Simulation summary

## breakup of surface-bound CH3OH into adsorbed CH3 and OH fragments on the (0001) face of ruthenium already carrying 2.9 PF3 per square nanometer, periodic surface cell of 1.02 square nanometres
rev-vdW-DF2 results
remark: the program warned about an electronic state
d(C–O) at the transition state for the bond being cleaved: 2.20 Å
magnitude of the imaginary vibrational wavenumber at the saddle point, slab kept rigid: 435 cm-1
net adsorbate charge at the transition state from Bader analysis: -0.23 e
ΔE_ZPE‡ for the forward reaction: -0.17 eV

## HCHO* → CH2* + O* on Cp-precovered Rh(111) (1.9 Cp/nm²), periodic surface cell of 1.57 square nanometres
rev-vdW-DF2 results
d(C–O) at the transition state for the bond being cleaved: 2.10 Å
magnitude of the imaginary vibrational wavenumber at the saddle point, slab kept rigid: 394 cm-1
net adsorbate charge at the transition state from Bader analysis: -0.76 e
ΔE_ZPE‡ for the forward reaction: -0.08 eV

## CH2OH* → CH2* + OH* on the Mo/Si-terminated tetragonal MoSi2(110) surface
rev-vdW-DF2 results
d(C–O) at the transition state for the bond being cleaved: 1.95 Å
magnitude of the imaginary vibrational wavenumber at the saddle point, slab kept rigid: 370 cm-1
net adsorbate charge at the transition state from Bader analysis: -0.82 e
ΔE_ZPE‡ for the forward reaction: -0.10 eV

## CCHCO* → CCHC* + O* on Ir(100)
rev-vdW-DF2 results
d(C–O) at the transition state for the bond being cleaved: 2.06 Å
magnitude of the imaginary vibrational wavenumber at the saddle point, slab kept rigid: 332 cm-1
net adsorbate charge at the transition state from Bader analysis: -1.10 e
ΔE_ZPE‡ for the forward reaction: -0.05 eV

## reaction CO* → C* + O* on Ru/Si-terminated CsCl-type RuSi(110) precovered with 14.4 Si per nm², periodic surface cell of 0.97 square nanometres
rev-vdW-DF2 results
remark: the surface itself rearranges
d(C–O) at the transition state for the bond being cleaved: 2.14 Å
magnitude of the imaginary vibrational wavenumber at the saddle point, slab kept rigid: 222 cm-1
net adsorbate charge at the transition state from Bader analysis: -3.11 e
ΔE_ZPE‡ for the forward reaction: -0.04 eV